Computed values

| formula | case | theory | remark | segregation energy from the film's middle (negative if favorable) [eV per Dy] |
|---|---|---|---|---|
| free-standing (001) slab of polar orthorhombic (Pca21) ZrO$_2$ with 6 cation layers | polar axis along c, 1×2 supercell (53 Å²) with 2 OH⁻ adsorbed on the positive surface and 2 H⁺ on the negative surface, 2 Dy substituting for Zr and 1 oxygen vacancy, dopants in the outermost cation layer of the negative polar surface | LDA on r2SCAN+rVV10 geometries | the same calculation in r2SCAN+rVV10 missed its lab check; the doped film is only metastable with the dopants in the middle; includes a rearrangement of a face with the dopants in the middle | -0.355 |
| free-standing (100) slab of polar orthorhombic (Pca21) Hf$_{0.5}$Zr$_{0.5}$O$_2$ with 6 cation layers | polar axis c, Hf and Zr in alternating planes, 1×2 cell, bare, doped with 2 Dy for Hf and 1 O vacancy per 51 Å² cell, dopants in the outermost cation layer at the face with the lower vacuum level before doping | one-shot HSE06 on r2SCAN+rVV10 orbitals and geometries | the same calculation in r2SCAN+rVV10 missed its lab check; the doped film is only metastable; the doped film is only metastable with the dopants in the middle; includes a rearrangement of a face with the dopants in the middle | -0.350 |